DFT results

[r2SCAN on r2SCAN+rVV10 geometries] free-standing (111) slab of nonpolar orthorhombic (Pbcn) Hf0.5Zr0.5O2 with 5 cation layers, indexing basis (a, b, c) = (4.9, 5.7, 5.2) Å, interleaved Hf and Zr planes, ε_∥ = +1.5% (biaxial), both faces bare (remark: not checked against measurements; it may have no barrier to the lower form; only metastable): surface energy (mean of both faces, relative to the equally strained crystal) = 1.4 J/m2, energy relative to the bulk monoclinic (P21/c) phase without strain = 551.8 meV per cation, magnitude of the difference between its faces' vacuum levels = 0.12 eV
[ωB97M-V/SMD//B3LYP-D4 with 12 explicit outer waters] [Sc(C2O4)(OH)(H2O)4] in aqueous solution, pentagonal bipyramidal, singlet, ligand bound by 2 carboxyl O; ligand, in any protonation state: oxalate: total intrinsic atomic orbital charge on the outer waters = 0.06 e